Computed values

- Cu2HfAs2 (P-3m1, trigonal), Si on the As site (Si_As), substituted fraction x = 1/18: DFT-r2SCAN lattice constant a 3.920 Å, lattice constant c 6.341 Å, mean distance from the doped site to its 7 nearest neighbours 2.468 Å, change in volume per atom -0.354 %
- Ba3In4Ge2 (C2/m, monoclinic): DFT-PBEsol density of states within about 0.4 eV of the Fermi level 0.351 states/eV per atom
- Pt10PbGeP2 (I4/mmm): PET-OMat-S (machine-learned potential) volume 16 Å³/atom
- (11-20)-oriented YAgSe2 surface (P-3m1, trigonal), 8.0 Å thick film: HISS (remark: doubtful: it includes the strain energy of another functional's geometry) surface energy 0.6 J/m2
- Cd2ZnS3 (Pmn21, orthorhombic): DFT-PBEsol volume 23 Å³/atom
- (10-11)-oriented hcp nickel surface, 7.5 Å thick film: TASK magnetic moment 0.8 μB/atom
- BaV3O8 (P21/m, monoclinic), Cl on the O site (Cl_O) (site 6 of 6), 6.25% Cl substitution: LDA+U net spin moment of the cell 3 μB, largest spin moment on one atom 1.003 μB
- Fe2Pd3Ni, (100)-oriented film, approximately 12 Å in thickness, {112}-oriented with respect to the parent tetragonal axes: DFT-HSE06 calculated band gap 0.0 eV
- zinc-blende beryllium selenide (F-43m, cubic), Ge on the Se site (Ge_Se), substituted fraction x = 1/27: DFT-PBEsol calculated widest gap near the Fermi level 1.200 eV, calculated gap between filled and empty levels 0.000 eV [experiment: undoped BeSe (F-43m): band gap 4.2 eV]
- (010)-oriented MgCdSSe surface (Cm, monoclinic), 8.3 Å thick film: DFT-HSE06 calculated band gap 3.2 eV
- magnesium nitride (Mg3N2) (R-3c, rhombohedral), (11-20)-oriented surface, 8.1 Å thick film: DFT-HSE06 mean distance to the nearest neighbour 2.034 Å, distance between the film's outermost nuclei 7.085 Å, shortest distance between two atoms 1.938 Å
- InAl5Sb6 (P3m1), neutral Al vacancy (site 1 of 5), 48-atom cell: DFT-PBEsol (remark: doubtful: the moment doesn't fit the electron count, so bands are partly filled on this k-mesh) net spin moment of the cell 0.523 μB, largest spin moment on one atom 0.077 μB